DFT results

According to r2SCAN+SOC, rhombohedral K$_2$CdGeCl$_6$ (R3, rhombohedral) has an enthalpy of formation of -1.6 eV atom⁻¹.

At the r2SCAN+rVV10 level, rhombohedral ZrNBr (R$\bar{3}$m, rhombohedral) shows a computed minimum direct band gap of 2.341 eV.